DFT results

When a free-standing 0.46 nm diameter [2-1-10] nanowire of Co (space group #194) (4 atoms per repeat) is calculated with DFT (PBEsol), the share of the bulk's bonds lost in the ideal cut (bonds of up to 2.92 Å) is 46 % and the share of undercoordinated atoms in the ideal cut is 100 %.
We ran r2SCAN meta-GGA on a free-standing 0.44 nm diameter [111] nanowire of RhAl intermetallic (space group #221) (6 atoms per repeat, as Al3Rh3) and found that its share of the bulk's bonds lost in the ideal cut (bonds of up to 3.09 Å) is 57 % and its share of undercoordinated atoms in the ideal cut is 100 %.
We ran r2SCAN meta-GGA on a free-standing 0.55 nm diameter [110] nanowire of RuSi (ruthenium silicide) (space group #221) (8 atoms per repeat, as Ru4Si4) and found that its share of the bulk's bonds lost in the ideal cut (bonds of up to 3.03 Å) is 46 % and its share of undercoordinated atoms in the ideal cut is 100 %.
When a free-standing 0.55 nm diameter [001] nanowire of TiSi2 (titanium silicide) (space group #63) (6 atoms per repeat, as Ti2Si4) is calculated with r2SCAN meta-GGA, the share of the bulk's bonds lost in the ideal cut (bonds of up to 3.1 Å) is 38 % and the share of undercoordinated atoms in the ideal cut is 100 %.
When a free-standing 1.64 nm diameter [100] nanowire of CoSi2 (space group Fm-3m) (90 atoms per repeat, as Co30Si60) is calculated with r2SCAN meta-GGA, the share of the bulk's bonds lost in the ideal cut (bonds of up to 2.76 Å) is 14 % and the share of undercoordinated atoms in the ideal cut is 44 %.
When a free-standing 0.44 nm diameter [100] nanowire of TaAs (tantalum arsenide) (space group #109) (3 atoms per repeat, as TaAs2) is calculated with r2SCAN meta-GGA, the share of the bulk's bonds lost in the ideal cut (bonds of up to 3.13 Å) is 56 % and the share of undercoordinated atoms in the ideal cut is 100 %.
We ran r2SCAN meta-GGA on a free-standing 1.66 nm diameter [110] nanowire of NiSi2 (nickel silicide) (space group #225) (63 atoms per repeat, as Ni21Si42) and found that its share of the bulk's bonds lost in the ideal cut (bonds of up to 2.8 Å) is 14 % and its share of undercoordinated atoms in the ideal cut is 48 %.
We ran DFT (PBEsol) on a free-standing 0.63 nm diameter [100] nanowire of Pt (space group #225) (8 atoms per repeat) and found that its share of the bulk's bonds lost in the ideal cut (bonds of up to 3.32 Å) is 44 % and its share of undercoordinated atoms in the ideal cut is 100 %.